Calculated properties

wurtzite AlN (P63mc), Si on Al's site next to Ti on Al's site, charge +1, spin 1/2, about C1 symmetry, nucleus: Ti with 4 N at 1.95 to 2.06 Å, part of the defect and with the most spin; DD-PBE0 on HSE06 geometries (remark: not checked against measurements); ⁴⁷Ti quadrupolar coupling constant 35.0 MHz
rutile TiO2, Mn_Ti, charge 0, spin 3/2, about D2h symmetry, nucleus: Ti with 6 O at 1.92 to 2.00 Å, 3.56 Å from the atom with the most spin, mean of 4 alike; HSE (remark: not checked against measurements); ⁴⁷Ti quadrupolar coupling constant -21.1 MHz; asymmetry of the EFG tensor 0.76
antiferrodistortive TiSrO3, Os_Ti, charge +2, spin 1, about C1 symmetry, nucleus: Ti with 6 O at 1.88 to 2.01 Å, 3.94 Å from the atom with the most spin; r2SCAN on HSE06 geometries (remark: not checked against measurements; some of the distortion may be the host's own); ⁴⁷Ti quadrupolar coupling constant 9.37 MHz